{"compound": "WPtNi2Al4", "space_group": "R3m", "method": "SevenNet-0 (machine-learned potential)", "elastic stiffness constant C44 [GPa]": 18.44, "Poisson's ratio from the Hill-averaged bulk and shear moduli": 0.446, "longitudinal acoustic velocity (polycrystalline average) [km/s]": 4.363, "speed of sound (shear waves, polycrystal) [km/s]": 1.366, "Debye temperature (elastic) [K]": 194.3}
{"compound": "YCd4", "space_group": "Pmma", "method": "DFT (PBEsol)", "calculated E_gap [eV]": 0.00}
{"compound": "Mg2Zn2S3Te", "space_group": "R3m", "method": "DFT (PBEsol)", "elastic stiffness constant C33 [GPa]": 110.5, "elastic stiffness constant C44 [GPa]": 9.17, "Poisson's ratio from the Hill-averaged bulk and shear moduli": 0.363, "longitudinal acoustic velocity (polycrystalline average) [km/s]": 4.708, "speed of sound (shear waves, polycrystal) [km/s]": 2.186, "Debye temperature (elastic) [K]": 257.5}
{"compound": "Ni3InSn3", "space_group": "Cm", "system": "lattice parameters set to Ni3PdSn3 values", "method": "DFT (PBEsol)", "N(E) within ~0.2 eV of EF [states/eV per atom]": 0.420}
{"compound": "PdAu2In", "space_group": "P3m1", "system": "-2.25% axial strain in the [11-20] direction", "method": "WC", "remark": "doubtful", "strain energy [meV atom⁻¹]": -0.091}
{"compound": "Ti2TaAl3", "space_group": "Cmmm", "method": "DFT (PBEsol)", "ΔHf [eV per atom]": -0.35}
{"compound": "Co3Mn2Ru2Ni", "space_group": "P-4m2", "method": "WC", "magnetic moment [μ_B/atom]": 0.54}
{"compound": "HfZrTiS3Se3", "space_group": "Cm", "method": "rev-vdW-DF2", "E_onset (α = 10 μm⁻¹) [eV]": 1.099, "optical reflectivity at a wavelength of 589 nm [%]": 41.41, "refractive index at 589 nm": 2.463, "k at 589 nm": 2.196, "refractive index at 193 nm": 1.719, "k at 193 nm": 1.784}
{"compound": "Mg2In2O5", "space_group": "P63/mmc", "method": "r2SCAN meta-GGA", "E_onset (α = 10 μm⁻¹) [eV]": 3.575, "optical reflectivity at a wavelength of 589 nm [%]": 11.09, "refractive index at 589 nm": 1.998, "k at 589 nm": 0.001, "refractive index at 193 nm": 1.958, "k at 193 nm": 0.489}
{"compound": "LaIr2Zn2", "space_group": "I4/mmm", "system": "+5.4% shear, axes [100] and [001]", "method": "DFT (PBEsol)", "N(E) within ~0.2 eV of EF [states/eV per atom]": 0.473, "strain energy [meV atom⁻¹]": 2.871, "shear stress [GPa]": 0.971}
{"compound": "SrAg2SiTe4", "space_group": "I222", "method": "r2SCAN meta-GGA", "a [Å]": 7.512, "cell length b [Å]": 7.763, "length of lattice vector c [Å]": 8.527, "crystallographic density Dx [g/cm^3]": 5.622, "average nearest-neighbor distance ⟨dNN⟩ [Å]": 2.701}
{"compound": "CsPdBr3", "space_group": "P63/mmc", "system": "lattice parameters set to CsNiBr3 values", "method": "r2SCAN meta-GGA", "average nearest-neighbor distance ⟨dNN⟩ [Å]": 2.888, "Pd-site bond length averaged over the 6 nearest neighbours [Å]": 2.663}
{"compound": "NaAlO2 (sodium aluminate)", "space_group": "P63/mmc", "system": "lattice parameters set to AgAlO2 values", "method": "MS-PBEl", "calculated E_gap [eV]": 2.19}
{"compound": "corundum-type Mg4Ta2O9", "system": "biaxially strained by -0.75% in the (0001) plane", "method": "r2SCAN meta-GGA", "remark": "doubtful", "reciprocal of the direction-averaged inverse hole effective mass [m0]": 1.273}
{"compound": "CaInVF6", "space_group": "P312", "method": "PET-OMat-S (machine-learned potential)", "bulk elastic modulus [GPa]": 27}
{"compound": "Zr2TiTe6", "space_group": "C2/m", "method": "vdW-DF2", "remark": "doubtful: it includes the strain energy of another functional's geometry", "ΔHf [eV per atom]": -0.69}